Relaxed structures from a DFT study of the reaction GeH4(g) + NH2* → NH(GeH3)* + H2(g) (exchange with a surface group; the molecule's Ge atom gives one of its own H atoms to the leaving group, and takes the surface's) at a surface Al atom on otherwise clean AlN(10-10)

They can include metastable forms and reference structures, such as a clean host or a free molecule. Learned potentials proposed many of the starting structures, and made any amorphous part.

A slab (Al48GeH23N49), relaxed in r2SCAN+rVV10 with the first 48 atoms held:
121
Lattice="12.4152 0 0 0 9.9456 0 0 0 27.5" pbc="T T F"
H 0 4.48 6
H 3.104 4.48 6
H 6.208 4.48 6
H 9.311 4.48 6
H 0 9.453 6
H 3.104 9.453 6
H 6.208 9.453 6
H 9.311 9.453 6
H 0 2.213 6.542
H 3.104 2.213 6.542
H 6.208 2.213 6.542
H 9.311 2.213 6.542
H 0 7.186 6.542
H 3.104 7.186 6.542
H 6.208 7.186 6.542
H 9.311 7.186 6.542
Al 0 0 7.501
Al 3.104 0 7.501
Al 6.208 0 7.501
Al 9.311 0 7.501
N 0 1.898 7.501
N 3.104 1.898 7.501
N 6.208 1.898 7.501
N 9.311 1.898 7.501
Al 0 4.973 7.501
Al 3.104 4.973 7.501
Al 6.208 4.973 7.501
Al 9.311 4.973 7.501
N 0 6.871 7.501
N 3.104 6.871 7.501
N 6.208 6.871 7.501
N 9.311 6.871 7.501
Al 1.552 2.486 8.397
Al 4.656 2.486 8.397
Al 7.76 2.486 8.397
Al 10.863 2.486 8.397
N 1.552 4.385 8.397
N 4.656 4.385 8.397
N 7.76 4.385 8.397
N 10.863 4.385 8.397
Al 1.552 7.459 8.397
Al 4.656 7.459 8.397
Al 7.76 7.459 8.397
Al 10.863 7.459 8.397
N 1.552 9.357 8.397
N 4.656 9.357 8.397
N 7.76 9.357 8.397
N 10.863 9.357 8.397
N 1.539 1.876 10.155
N 4.667 1.876 10.157
N 7.748 1.887 10.2
N 10.876 1.885 10.201
Al 1.541 4.932 10.191
Al 4.661 4.941 10.181
Al 7.759 4.927 10.2
Al 10.87 4.926 10.206
N 1.545 6.841 10.174
N 4.666 6.846 10.173
N 7.755 6.844 10.182
N 10.865 6.845 10.179
Al 1.545 9.919 10.189
Al 4.655 9.919 10.188
Al 7.76 9.923 10.198
Al 10.87 9.922 10.202
Al 3.099 2.481 11.001
Al 3.101 7.443 11.018
Al 0 7.459 11.049
Al 6.209 7.466 11.038
Al 9.314 7.451 11.041
Al 0.033 2.471 11.117
Al 6.178 2.465 11.101
Al 9.316 2.482 11.069
N 0.007 4.359 11.1
N 3.117 4.376 11.067
N 6.19 4.36 11.106
N 9.307 4.37 11.097
N 0.003 9.348 11.104
N 3.103 9.31 11.05
N 9.311 9.338 11.087
N 6.206 9.352 11.101
N 3.091 1.837 12.697
N 9.313 1.864 12.894
Al 3.046 4.927 12.881
Al 6.242 4.918 12.92
N 0.005 6.815 12.877
N 3.121 6.821 12.864
N 6.192 6.823 12.891
N 9.308 6.827 12.878
Al 3.081 9.917 12.876
Al 9.317 9.904 12.948
N 0.065 1.875 12.987
N 6.151 1.89 12.974
Al 0.021 4.896 12.975
Al 9.318 4.92 12.967
Al 0.014 9.922 12.993
Al 6.206 9.937 12.972
Al 1.557 7.555 13.512
Al 4.647 7.63 13.471
Al 7.759 7.573 13.511
Al 10.87 7.56 13.512
Al 7.753 2.583 13.592
Al 10.885 2.584 13.587
N 1.579 4.349 13.744
N 4.64 4.311 13.739
N 10.866 4.349 13.741
N 7.753 4.354 13.75
N 1.575 9.302 13.729
N 7.758 9.321 13.734
N 10.863 9.31 13.74
N 4.632 9.367 13.721
Al 4.481 2.41 13.757
Al 1.721 2.543 13.767
H 4.589 4.635 14.706
N 3.152 2.167 15.229
H 3.13 1.195 15.537
H 8.032 1.968 15.582
H 10.511 2.011 15.631
H 3.143 2.738 16.068
Ge 9.268 1.496 16.386
H 9.278 9.938 16.488
H 9.216 2.229 17.72

A slab (Al48GeH23N49), relaxed in r2SCAN+rVV10 with the first 48 atoms held:
121
Lattice="12.4152 0 0 0 9.9456 0 0 0 27.5" pbc="T T F"
H 0 4.48 6
H 3.104 4.48 6
H 6.208 4.48 6
H 9.311 4.48 6
H 0 9.453 6
H 3.104 9.453 6
H 6.208 9.453 6
H 9.311 9.453 6
H 0 2.213 6.542
H 3.104 2.213 6.542
H 6.208 2.213 6.542
H 9.311 2.213 6.542
H 0 7.186 6.542
H 3.104 7.186 6.542
H 6.208 7.186 6.542
H 9.311 7.186 6.542
Al 0 0 7.501
Al 3.104 0 7.501
Al 6.208 0 7.501
Al 9.311 0 7.501
N 0 1.898 7.501
N 3.104 1.898 7.501
N 6.208 1.898 7.501
N 9.311 1.898 7.501
Al 0 4.973 7.501
Al 3.104 4.973 7.501
Al 6.208 4.973 7.501
Al 9.311 4.973 7.501
N 0 6.871 7.501
N 3.104 6.871 7.501
N 6.208 6.871 7.501
N 9.311 6.871 7.501
Al 1.552 2.486 8.397
Al 4.656 2.486 8.397
Al 7.76 2.486 8.397
Al 10.863 2.486 8.397
N 1.552 4.385 8.397
N 4.656 4.385 8.397
N 7.76 4.385 8.397
N 10.863 4.385 8.397
Al 1.552 7.459 8.397
Al 4.656 7.459 8.397
Al 7.76 7.459 8.397
Al 10.863 7.459 8.397
N 1.552 9.357 8.397
N 4.656 9.357 8.397
N 7.76 9.357 8.397
N 10.863 9.357 8.397
N 1.542 1.874 10.153
N 4.669 1.876 10.156
N 7.747 1.886 10.2
N 10.874 1.885 10.204
Al 1.541 4.933 10.191
Al 4.661 4.941 10.18
Al 7.76 4.927 10.201
Al 10.868 4.926 10.206
N 1.544 6.841 10.174
N 4.665 6.846 10.172
N 7.757 6.844 10.182
N 10.865 6.845 10.179
Al 1.546 9.917 10.189
Al 4.654 9.921 10.186
Al 7.762 9.923 10.199
Al 10.868 9.922 10.205
Al 3.101 2.481 11
Al 3.101 7.443 11.018
Al 6.209 7.464 11.036
Al 9.315 7.453 11.044
N 3.104 9.31 11.049
Al 0.037 2.471 11.11
Al 6.18 2.467 11.103
Al 9.309 2.482 11.073
N 0.007 4.359 11.101
N 3.117 4.376 11.065
N 6.19 4.361 11.103
N 9.308 4.369 11.1
Al -0.001 7.458 11.05
N 0.003 9.347 11.104
N 6.206 9.349 11.096
N 9.31 9.34 11.096
N 3.092 1.837 12.695
N 9.308 1.865 12.91
Al 3.048 4.927 12.879
Al 6.243 4.917 12.917
N 0.005 6.815 12.879
N 3.12 6.821 12.863
N 6.191 6.824 12.888
N 9.309 6.827 12.882
Al 3.082 9.917 12.875
N 0.072 1.873 12.976
N 6.15 1.89 12.968
Al 0.024 4.898 12.976
Al 9.313 4.919 12.973
Al 0.016 9.921 12.992
Al 6.203 9.938 12.957
Al 9.317 9.908 12.966
Al 10.892 2.589 13.545
Al 1.557 7.554 13.513
Al 4.646 7.628 13.467
Al 7.757 7.57 13.509
Al 10.871 7.562 13.517
Al 7.745 2.579 13.63
N 4.641 4.312 13.737
N 10.867 4.344 13.743
N 1.581 4.35 13.742
N 7.749 4.357 13.747
N 1.577 9.301 13.728
N 7.749 9.32 13.739
N 10.866 9.312 13.742
N 4.634 9.366 13.72
Al 4.483 2.412 13.752
Al 1.724 2.545 13.765
H 4.589 4.638 14.703
N 3.164 2.168 15.227
H 3.135 1.195 15.535
H 7.957 1.968 15.451
H 6.072 0.396 15.955
H 3.157 2.737 16.068
Ge 7.408 0.905 16.457
H 8.484 9.807 16.643
H 7.238 1.753 17.721

A slab (Al48GeH23N49), relaxed in r2SCAN+rVV10 with the first 48 atoms held:
121
Lattice="12.4152 0 0 0 9.9456 0 0 0 27.5" pbc="T T F"
H 0 4.48 6
H 3.104 4.48 6
H 6.208 4.48 6
H 9.311 4.48 6
H 0 9.453 6
H 3.104 9.453 6
H 6.208 9.453 6
H 9.311 9.453 6
H 0 2.213 6.542
H 3.104 2.213 6.542
H 6.208 2.213 6.542
H 9.311 2.213 6.542
H 0 7.186 6.542
H 3.104 7.186 6.542
H 6.208 7.186 6.542
H 9.311 7.186 6.542
Al 0 0 7.501
Al 3.104 0 7.501
Al 6.208 0 7.501
Al 9.311 0 7.501
N 0 1.898 7.501
N 3.104 1.898 7.501
N 6.208 1.898 7.501
N 9.311 1.898 7.501
Al 0 4.973 7.501
Al 3.104 4.973 7.501
Al 6.208 4.973 7.501
Al 9.311 4.973 7.501
N 0 6.871 7.501
N 3.104 6.871 7.501
N 6.208 6.871 7.501
N 9.311 6.871 7.501
Al 1.552 2.486 8.397
Al 4.656 2.486 8.397
Al 7.76 2.486 8.397
Al 10.863 2.486 8.397
N 1.552 4.385 8.397
N 4.656 4.385 8.397
N 7.76 4.385 8.397
N 10.863 4.385 8.397
Al 1.552 7.459 8.397
Al 4.656 7.459 8.397
Al 7.76 7.459 8.397
Al 10.863 7.459 8.397
N 1.552 9.357 8.397
N 4.656 9.357 8.397
N 7.76 9.357 8.397
N 10.863 9.357 8.397
N 1.54 1.875 10.155
N 4.667 1.876 10.157
N 7.747 1.887 10.2
N 10.876 1.885 10.201
Al 1.541 4.932 10.192
Al 4.661 4.941 10.181
Al 7.759 4.927 10.2
Al 10.87 4.926 10.206
N 1.545 6.841 10.174
N 4.666 6.846 10.173
N 7.755 6.844 10.182
N 10.865 6.845 10.179
Al 1.545 9.918 10.189
Al 4.655 9.919 10.188
Al 7.76 9.923 10.198
Al 10.869 9.922 10.202
Al 3.099 2.481 11.001
Al 3.101 7.443 11.018
Al 0 7.459 11.05
Al 6.209 7.466 11.038
Al 9.314 7.451 11.041
Al 0.033 2.471 11.115
Al 6.179 2.465 11.101
Al 9.314 2.482 11.069
N 0.006 4.359 11.101
N 3.117 4.376 11.067
N 6.191 4.36 11.106
N 9.307 4.37 11.098
N 0.003 9.348 11.105
N 3.103 9.31 11.05
N 9.311 9.338 11.088
N 6.206 9.352 11.1
N 3.091 1.837 12.697
N 9.311 1.864 12.893
Al 3.047 4.927 12.881
Al 6.242 4.918 12.92
N 0.005 6.815 12.878
N 3.121 6.822 12.864
N 6.191 6.824 12.891
N 9.308 6.827 12.879
Al 3.081 9.917 12.875
Al 9.317 9.904 12.948
N 0.066 1.875 12.986
N 6.15 1.89 12.973
Al 0.021 4.896 12.976
Al 9.317 4.92 12.968
Al 0.015 9.923 12.993
Al 6.206 9.937 12.972
Al 1.557 7.555 13.512
Al 4.646 7.63 13.471
Al 7.759 7.573 13.511
Al 10.87 7.561 13.513
Al 7.752 2.583 13.595
Al 10.885 2.584 13.581
N 1.58 4.35 13.744
N 4.64 4.311 13.739
N 10.866 4.347 13.742
N 7.752 4.355 13.749
N 1.575 9.302 13.729
N 7.758 9.321 13.734
N 10.862 9.311 13.741
N 4.632 9.368 13.721
Al 4.481 2.41 13.756
Al 1.721 2.544 13.766
H 4.589 4.635 14.706
N 3.154 2.166 15.228
H 3.132 1.195 15.538
H 7.966 1.95 15.548
H 10.444 1.97 15.655
H 3.144 2.739 16.067
Ge 9.181 1.503 16.398
H 9.162 0.003 16.565
H 9.091 2.288 17.698

A slab (Al48GeH21N49), relaxed in r2SCAN+rVV10 with the first 48 atoms held:
119
Lattice="12.4152 0 0 0 9.9456 0 0 0 27.5" pbc="T T F"
H 0 4.48 6
H 3.104 4.48 6
H 6.208 4.48 6
H 9.311 4.48 6
H 0 9.453 6
H 3.104 9.453 6
H 6.208 9.453 6
H 9.311 9.453 6
H 0 2.213 6.542
H 3.104 2.213 6.542
H 6.208 2.213 6.542
H 9.311 2.213 6.542
H 0 7.186 6.542
H 3.104 7.186 6.542
H 6.208 7.186 6.542
H 9.311 7.186 6.542
Al 0 0 7.501
Al 3.104 0 7.501
Al 6.208 0 7.501
Al 9.311 0 7.501
N 0 1.898 7.501
N 3.104 1.898 7.501
N 6.208 1.898 7.501
N 9.311 1.898 7.501
Al 0 4.973 7.501
Al 3.104 4.973 7.501
Al 6.208 4.973 7.501
Al 9.311 4.973 7.501
N 0 6.871 7.501
N 3.104 6.871 7.501
N 6.208 6.871 7.501
N 9.311 6.871 7.501
Al 1.552 2.486 8.397
Al 4.656 2.486 8.397
Al 7.76 2.486 8.397
Al 10.863 2.486 8.397
N 1.552 4.385 8.397
N 4.656 4.385 8.397
N 7.76 4.385 8.397
N 10.863 4.385 8.397
Al 1.552 7.459 8.397
Al 4.656 7.459 8.397
Al 7.76 7.459 8.397
Al 10.863 7.459 8.397
N 1.552 9.357 8.397
N 4.656 9.357 8.397
N 7.76 9.357 8.397
N 10.863 9.357 8.397
N 1.555 1.88 10.175
N 4.652 1.876 10.171
N 7.753 1.882 10.183
N 10.867 1.88 10.185
Al 1.55 4.931 10.195
Al 4.655 4.94 10.184
Al 7.76 4.931 10.196
Al 10.865 4.933 10.201
N 1.552 6.843 10.177
N 4.658 6.848 10.177
N 7.759 6.843 10.179
N 10.863 6.846 10.178
Al 1.55 9.919 10.194
Al 4.653 9.919 10.192
Al 7.762 9.918 10.194
Al 10.866 9.915 10.199
Al 0 7.456 11.046
Al 3.101 7.461 11.033
Al 6.211 7.462 11.034
Al 9.313 7.455 11.045
Al 0.015 2.478 11.068
Al 3.107 2.471 11.074
Al 6.186 2.467 11.07
Al 9.31 2.479 11.052
N 0.003 4.365 11.091
N 3.119 4.366 11.084
N 6.194 4.362 11.093
N 9.307 4.366 11.094
N 0.002 9.34 11.089
N 3.104 9.339 11.08
N 6.209 9.341 11.082
N 9.311 9.34 11.088
N 0.01 1.858 12.898
N 3.102 1.881 12.859
N 6.192 1.872 12.886
N 9.308 1.856 12.891
Al 3.055 4.917 12.9
Al 6.246 4.922 12.907
N 0.001 6.821 12.877
N 3.113 6.814 12.872
N 6.204 6.817 12.879
N 9.309 6.823 12.882
Al 3.094 9.932 12.941
Al 6.216 9.921 12.944
Al 0.009 4.916 12.964
Al 9.314 4.921 12.967
Al 0.005 9.905 12.966
Al 9.314 9.9 12.962
Al 7.746 2.585 13.535
Al 10.869 2.59 13.529
Al 1.555 7.559 13.515
Al 4.653 7.601 13.47
Al 7.759 7.57 13.519
Al 10.867 7.563 13.522
Al 1.567 2.56 13.655
N 1.562 4.349 13.732
N 4.653 4.331 13.732
N 7.752 4.343 13.738
N 10.865 4.341 13.735
N 1.561 9.305 13.721
N 4.656 9.334 13.703
N 7.756 9.317 13.723
N 10.865 9.311 13.729
Al 4.639 2.422 13.797
H 4.665 4.611 14.715
H 1.69 1.965 15.399
H 4.729 0.924 15.612
N 4.516 1.922 15.57
Ge 2.95 2.169 16.418
H 2.745 3.605 16.871
H 2.641 1.127 17.484

A slab (Al48GeH23N49), relaxed in r2SCAN+rVV10 with the first 48 atoms held:
121
Lattice="12.4152 0 0 0 9.9456 0 0 0 27.5" pbc="T T F"
H 0 4.48 6
H 3.104 4.48 6
H 6.208 4.48 6
H 9.311 4.48 6
H 0 9.453 6
H 3.104 9.453 6
H 6.208 9.453 6
H 9.311 9.453 6
H 0 2.213 6.542
H 3.104 2.213 6.542
H 6.208 2.213 6.542
H 9.311 2.213 6.542
H 0 7.186 6.542
H 3.104 7.186 6.542
H 6.208 7.186 6.542
H 9.311 7.186 6.542
Al 0 0 7.501
Al 3.104 0 7.501
Al 6.208 0 7.501
Al 9.311 0 7.501
N 0 1.898 7.501
N 3.104 1.898 7.501
N 6.208 1.898 7.501
N 9.311 1.898 7.501
Al 0 4.973 7.501
Al 3.104 4.973 7.501
Al 6.208 4.973 7.501
Al 9.311 4.973 7.501
N 0 6.871 7.501
N 3.104 6.871 7.501
N 6.208 6.871 7.501
N 9.311 6.871 7.501
Al 1.552 2.486 8.397
Al 4.656 2.486 8.397
Al 7.76 2.486 8.397
Al 10.863 2.486 8.397
N 1.552 4.385 8.397
N 4.656 4.385 8.397
N 7.76 4.385 8.397
N 10.863 4.385 8.397
Al 1.552 7.459 8.397
Al 4.656 7.459 8.397
Al 7.76 7.459 8.397
Al 10.863 7.459 8.397
N 1.552 9.357 8.397
N 4.656 9.357 8.397
N 7.76 9.357 8.397
N 10.863 9.357 8.397
N 1.54 1.876 10.155
N 4.668 1.876 10.157
N 7.748 1.887 10.201
N 10.876 1.885 10.2
Al 1.541 4.932 10.191
Al 4.661 4.941 10.181
Al 7.759 4.927 10.2
Al 10.869 4.926 10.206
N 1.545 6.84 10.174
N 4.666 6.846 10.174
N 7.755 6.844 10.182
N 10.865 6.845 10.179
Al 1.545 9.919 10.189
Al 4.655 9.919 10.188
Al 7.76 9.923 10.198
Al 10.869 9.922 10.202
Al 3.099 2.481 11.001
Al 3.101 7.443 11.018
Al 0 7.459 11.049
Al 6.209 7.466 11.039
Al 9.314 7.451 11.041
Al 0.033 2.471 11.116
Al 6.178 2.465 11.101
Al 9.316 2.482 11.069
N 0.007 4.359 11.1
N 3.117 4.376 11.067
N 6.19 4.36 11.106
N 9.307 4.37 11.097
N 0.003 9.348 11.104
N 3.102 9.31 11.05
N 9.311 9.338 11.088
N 6.206 9.352 11.101
N 3.092 1.837 12.697
N 9.314 1.864 12.895
Al 3.047 4.927 12.881
Al 6.242 4.918 12.921
N 0.006 6.815 12.876
N 3.121 6.821 12.864
N 6.192 6.824 12.892
N 9.307 6.827 12.879
Al 3.08 9.917 12.875
Al 9.317 9.904 12.948
N 0.066 1.875 12.985
N 6.151 1.89 12.976
Al 0.021 4.896 12.974
Al 9.318 4.921 12.967
Al 0.014 9.922 12.992
Al 6.206 9.937 12.973
Al 1.557 7.555 13.511
Al 4.646 7.629 13.471
Al 7.759 7.574 13.512
Al 10.87 7.559 13.512
Al 7.755 2.583 13.591
Al 10.887 2.583 13.589
N 1.579 4.35 13.743
N 4.64 4.311 13.74
N 10.866 4.349 13.74
N 7.752 4.354 13.75
N 1.574 9.302 13.73
N 7.758 9.323 13.736
N 10.863 9.309 13.739
N 4.631 9.367 13.72
Al 4.48 2.41 13.758
Al 1.72 2.543 13.765
H 4.589 4.635 14.707
N 3.149 2.166 15.228
H 3.128 1.194 15.537
H 8.134 2.022 15.61
H 10.608 1.959 15.599
H 3.138 2.738 16.068
Ge 9.363 1.496 16.385
H 9.322 9.938 16.486
H 9.38 2.23 17.718

A slab (Al48GeH23N49), relaxed in r2SCAN+rVV10 with the first 48 atoms held:
121
Lattice="12.4152 0 0 0 9.9456 0 0 0 27.5" pbc="T T F"
H 0 4.48 6
H 3.104 4.48 6
H 6.208 4.48 6
H 9.311 4.48 6
H 0 9.453 6
H 3.104 9.453 6
H 6.208 9.453 6
H 9.311 9.453 6
H 0 2.213 6.542
H 3.104 2.213 6.542
H 6.208 2.213 6.542
H 9.311 2.213 6.542
H 0 7.186 6.542
H 3.104 7.186 6.542
H 6.208 7.186 6.542
H 9.311 7.186 6.542
Al 0 0 7.501
Al 3.104 0 7.501
Al 6.208 0 7.501
Al 9.311 0 7.501
N 0 1.898 7.501
N 3.104 1.898 7.501
N 6.208 1.898 7.501
N 9.311 1.898 7.501
Al 0 4.973 7.501
Al 3.104 4.973 7.501
Al 6.208 4.973 7.501
Al 9.311 4.973 7.501
N 0 6.871 7.501
N 3.104 6.871 7.501
N 6.208 6.871 7.501
N 9.311 6.871 7.501
Al 1.552 2.486 8.397
Al 4.656 2.486 8.397
Al 7.76 2.486 8.397
Al 10.863 2.486 8.397
N 1.552 4.385 8.397
N 4.656 4.385 8.397
N 7.76 4.385 8.397
N 10.863 4.385 8.397
Al 1.552 7.459 8.397
Al 4.656 7.459 8.397
Al 7.76 7.459 8.397
Al 10.863 7.459 8.397
N 1.552 9.357 8.397
N 4.656 9.357 8.397
N 7.76 9.357 8.397
N 10.863 9.357 8.397
N 1.541 1.874 10.153
N 4.669 1.876 10.156
N 7.747 1.886 10.2
N 10.874 1.886 10.204
Al 1.541 4.932 10.191
Al 4.661 4.941 10.18
Al 7.76 4.927 10.201
Al 10.869 4.926 10.206
N 1.544 6.841 10.174
N 4.665 6.846 10.172
N 7.757 6.844 10.182
N 10.865 6.845 10.179
Al 1.546 9.917 10.189
Al 4.655 9.921 10.186
Al 7.762 9.923 10.199
Al 10.868 9.922 10.205
Al 3.101 2.481 11
Al 3.101 7.443 11.017
Al 6.209 7.464 11.035
Al 9.315 7.453 11.044
N 3.104 9.31 11.05
Al 0.037 2.471 11.109
Al 6.179 2.467 11.104
Al 9.309 2.482 11.074
N 0.007 4.359 11.101
N 3.117 4.376 11.066
N 6.19 4.361 11.103
N 9.307 4.369 11.1
Al -0.001 7.458 11.05
N 0.003 9.347 11.104
N 6.206 9.35 11.096
N 9.31 9.341 11.095
N 3.092 1.836 12.695
N 9.308 1.865 12.91
Al 3.047 4.926 12.88
Al 6.242 4.917 12.917
N 0.005 6.815 12.879
N 3.12 6.821 12.863
N 6.191 6.824 12.887
N 9.309 6.827 12.881
Al 3.082 9.917 12.875
N 0.072 1.873 12.977
N 6.15 1.89 12.968
Al 0.024 4.898 12.977
Al 9.313 4.919 12.972
Al 0.016 9.921 12.993
Al 6.203 9.938 12.956
Al 9.317 9.908 12.965
Al 10.892 2.59 13.545
Al 1.557 7.555 13.513
Al 4.646 7.629 13.467
Al 7.757 7.57 13.508
Al 10.871 7.562 13.517
Al 7.744 2.58 13.631
N 1.581 4.349 13.743
N 4.64 4.312 13.737
N 10.867 4.345 13.742
N 7.749 4.358 13.747
N 1.577 9.302 13.728
N 7.749 9.32 13.739
N 10.866 9.312 13.742
N 4.634 9.367 13.721
Al 4.483 2.411 13.752
Al 1.724 2.543 13.766
H 4.59 4.638 14.703
N 3.163 2.167 15.227
H 3.135 1.195 15.536
H 7.931 1.985 15.452
H 6.098 0.359 15.98
H 3.155 2.738 16.067
Ge 7.43 0.899 16.458
H 8.539 9.831 16.612
H 7.267 1.734 17.731

A slab (Al48GeH23N49), relaxed in r2SCAN+rVV10 with the first 48 atoms held:
121
Lattice="12.4152 0 0 0 9.9456 0 0 0 27.5" pbc="T T F"
H 0 4.48 6
H 3.104 4.48 6
H 6.208 4.48 6
H 9.311 4.48 6
H 0 9.453 6
H 3.104 9.453 6
H 6.208 9.453 6
H 9.311 9.453 6
H 0 2.213 6.542
H 3.104 2.213 6.542
H 6.208 2.213 6.542
H 9.311 2.213 6.542
H 0 7.186 6.542
H 3.104 7.186 6.542
H 6.208 7.186 6.542
H 9.311 7.186 6.542
Al 0 0 7.501
Al 3.104 0 7.501
Al 6.208 0 7.501
Al 9.311 0 7.501
N 0 1.898 7.501
N 3.104 1.898 7.501
N 6.208 1.898 7.501
N 9.311 1.898 7.501
Al 0 4.973 7.501
Al 3.104 4.973 7.501
Al 6.208 4.973 7.501
Al 9.311 4.973 7.501
N 0 6.871 7.501
N 3.104 6.871 7.501
N 6.208 6.871 7.501
N 9.311 6.871 7.501
Al 1.552 2.486 8.397
Al 4.656 2.486 8.397
Al 7.76 2.486 8.397
Al 10.863 2.486 8.397
N 1.552 4.385 8.397
N 4.656 4.385 8.397
N 7.76 4.385 8.397
N 10.863 4.385 8.397
Al 1.552 7.459 8.397
Al 4.656 7.459 8.397
Al 7.76 7.459 8.397
Al 10.863 7.459 8.397
N 1.552 9.357 8.397
N 4.656 9.357 8.397
N 7.76 9.357 8.397
N 10.863 9.357 8.397
N 1.542 1.874 10.153
N 4.669 1.876 10.156
N 7.747 1.886 10.2
N 10.874 1.885 10.204
Al 1.541 4.932 10.191
Al 4.661 4.941 10.18
Al 7.76 4.927 10.201
Al 10.868 4.926 10.206
N 1.544 6.841 10.174
N 4.665 6.846 10.172
N 7.757 6.844 10.182
N 10.865 6.845 10.179
Al 1.545 9.917 10.189
Al 4.655 9.92 10.186
Al 7.762 9.923 10.199
Al 10.867 9.922 10.205
Al 3.101 2.481 11
Al 3.101 7.443 11.017
Al 6.209 7.464 11.036
Al 9.315 7.454 11.044
N 3.104 9.31 11.049
Al 0.037 2.471 11.109
Al 6.179 2.467 11.103
Al 9.309 2.482 11.074
N 0.006 4.359 11.1
N 3.117 4.376 11.066
N 6.19 4.361 11.103
N 9.307 4.369 11.1
Al 12.414 7.458 11.05
N 0.002 9.347 11.103
N 6.206 9.349 11.097
N 9.309 9.341 11.096
N 3.092 1.836 12.695
N 9.308 1.865 12.909
Al 3.047 4.926 12.88
Al 6.242 4.917 12.917
N 0.004 6.815 12.879
N 3.12 6.821 12.863
N 6.191 6.824 12.888
N 9.309 6.828 12.882
Al 3.081 9.917 12.874
N 0.072 1.873 12.977
N 6.15 1.89 12.967
Al 0.024 4.898 12.976
Al 9.313 4.92 12.971
Al 0.016 9.921 12.992
Al 6.203 9.937 12.957
Al 9.316 9.908 12.967
Al 10.892 2.589 13.546
Al 1.557 7.555 13.514
Al 4.646 7.628 13.468
Al 7.757 7.57 13.51
Al 10.871 7.562 13.518
Al 7.745 2.58 13.629
N 1.581 4.349 13.742
N 4.64 4.311 13.737
N 10.867 4.345 13.742
N 7.749 4.358 13.746
N 1.576 9.302 13.727
N 7.748 9.32 13.741
N 10.866 9.312 13.742
N 4.634 9.367 13.719
Al 4.483 2.41 13.752
Al 1.724 2.543 13.766
H 4.592 4.633 14.705
N 3.154 2.166 15.226
H 3.127 1.195 15.537
H 7.966 1.98 15.454
H 6.046 0.459 15.956
H 3.144 2.738 16.065
Ge 7.384 0.947 16.472
H 8.43 9.826 16.685
H 7.212 1.816 17.72

A slab (Al48H19N49), relaxed in r2SCAN+rVV10 with the first 48 atoms held:
116
Lattice="12.4152 0 0 0 9.9456 0 0 0 27.5" pbc="T T F"
H 0 4.48 6
H 3.104 4.48 6
H 6.208 4.48 6
H 9.311 4.48 6
H 0 9.453 6
H 3.104 9.453 6
H 6.208 9.453 6
H 9.311 9.453 6
H 0 2.213 6.542
H 3.104 2.213 6.542
H 6.208 2.213 6.542
H 9.311 2.213 6.542
H 0 7.186 6.542
H 3.104 7.186 6.542
H 6.208 7.186 6.542
H 9.311 7.186 6.542
Al 0 0 7.501
Al 3.104 0 7.501
Al 6.208 0 7.501
Al 9.311 0 7.501
N 0 1.898 7.501
N 3.104 1.898 7.501
N 6.208 1.898 7.501
N 9.311 1.898 7.501
Al 0 4.973 7.501
Al 3.104 4.973 7.501
Al 6.208 4.973 7.501
Al 9.311 4.973 7.501
N 0 6.871 7.501
N 3.104 6.871 7.501
N 6.208 6.871 7.501
N 9.311 6.871 7.501
Al 1.552 2.486 8.397
Al 4.656 2.486 8.397
Al 7.76 2.486 8.397
Al 10.863 2.486 8.397
N 1.552 4.385 8.397
N 4.656 4.385 8.397
N 7.76 4.385 8.397
N 10.863 4.385 8.397
Al 1.552 7.459 8.397
Al 4.656 7.459 8.397
Al 7.76 7.459 8.397
Al 10.863 7.459 8.397
N 1.552 9.357 8.397
N 4.656 9.357 8.397
N 7.76 9.357 8.397
N 10.863 9.357 8.397
N 1.541 1.874 10.152
N 4.665 1.874 10.153
N 7.748 1.887 10.202
N 10.877 1.884 10.202
Al 1.541 4.933 10.191
Al 4.66 4.943 10.181
Al 7.759 4.929 10.201
Al 10.869 4.927 10.207
N 1.545 6.84 10.174
N 4.667 6.846 10.174
N 7.756 6.844 10.184
N 10.863 6.845 10.181
Al 1.546 9.917 10.188
Al 4.654 9.918 10.187
Al 7.761 9.92 10.201
Al 10.869 9.919 10.204
Al 3.099 2.481 11
Al 3.101 7.443 11.02
Al 6.21 7.466 11.041
Al 9.314 7.455 11.048
N 3.103 9.31 11.047
Al 0.039 2.471 11.11
Al 6.172 2.466 11.092
Al 9.317 2.481 11.064
N 0.006 4.359 11.1
N 3.118 4.376 11.066
N 6.191 4.36 11.106
N 9.307 4.368 11.102
Al -0.001 7.458 11.051
N 0.004 9.347 11.101
N 9.311 9.341 11.094
N 6.205 9.351 11.097
N 3.091 1.836 12.694
N 9.314 1.862 12.909
Al 3.047 4.925 12.881
Al 6.237 4.92 12.923
N 0.005 6.813 12.879
N 3.122 6.82 12.865
N 6.192 6.823 12.895
N 9.307 6.826 12.887
Al 3.081 9.916 12.872
N 0.072 1.872 12.975
N 6.143 1.888 12.962
Al 0.025 4.897 12.976
Al 9.319 4.922 12.976
Al 0.018 9.92 12.989
Al 6.203 9.935 12.967
Al 9.317 9.903 12.97
Al 7.742 2.59 13.543
Al 1.558 7.553 13.515
Al 4.646 7.63 13.475
Al 7.757 7.576 13.521
Al 10.872 7.561 13.521
Al 10.897 2.588 13.552
N 1.581 4.347 13.741
N 4.639 4.308 13.74
N 10.869 4.343 13.743
N 1.576 9.3 13.723
N 7.751 9.324 13.729
N 10.87 9.311 13.734
N 4.631 9.368 13.715
Al 4.477 2.407 13.759
Al 1.724 2.541 13.769
N 7.75 4.348 13.751
H 4.588 4.631 14.708
N 3.148 2.165 15.226
H 3.126 1.193 15.537
H 3.137 2.736 16.066
